Calculated properties

Within r2SCAN+rVV10, a bilayer of GaSe-type GaInS2 (S-Ga-In-S from the bottom) on GaSe-type GaInS2 (S-In-Ga-S from the bottom) in AbbA BaaB stacking (registry given bottom first, anions in caps) (remark: not checked against measurements) is found to have a spacing of the atomic planes bounding the van der Waals gap of 3.155 Å, an interlayer shear mode (SM) frequency for rigid layers of 15.4 cm^-1 and a rigid-layer LBM frequency of 28.9 cm^-1. a parallel bilayer of GaSe in AbbA BccB stacking (under a vertical pressure of 8 GPa, sites lettered from the bottom, anions in capitals) was studied in DFT (LDA) (remark: not checked against measurements), where its spacing of the atomic planes bounding the van der Waals gap equals 2.488 Å, its electrostatic potential difference (vacuum above minus vacuum below) equals -73.2 mV, its interlayer shear mode (SM) frequency for rigid layers equals 33.4 cm^-1, its rigid-layer LBM frequency equals 58.2 cm^-1 and its difference in mean electrostatic potential at the atomic sites (upper layer minus lower) equals -76.8 mV. Within r2SCAN+rVV10, a bilayer of GaSe-type GaInTe2 (Te-In-Ga-Te from the bottom) on GaSe-type GaInTe2 (Te-Ga-In-Te from the bottom) in AbbA BaaB stacking (sites lettered from the bottom, anions in capitals) (remark: not checked against measurements) is found to have a spacing of the atomic planes bounding the van der Waals gap of 3.463 Å, an interlayer shear mode (SM) frequency for rigid layers of 11.1 cm^-1 and a rigid-layer LBM frequency of 20.8 cm^-1. Within rev-vdW-DF2, AbBcA BaCcB-stacked bilayer In₂S₃ (α-In₂Se₃ structure) with the tetrahedral sides facing outward (-2% in-plane biaxial strain, sites labeled bottom to top, uppercase for anions and lowercase for cations) (remark: not checked against measurements; a layer's own planes slip at some shifts, so it may keep its form only by symmetry) is found to have a spacing of the atomic planes bounding the van der Waals gap of 2.937 Å, an electrostatic potential difference (vacuum above minus vacuum below) of 13.2 mV, an interlayer shear mode (SM) frequency for rigid layers of 14.5 cm^-1, a rigid-layer LBM frequency of 25.4 cm^-1 and a difference in mean electrostatic potential at the atomic sites (upper layer minus lower) of 12.8 mV.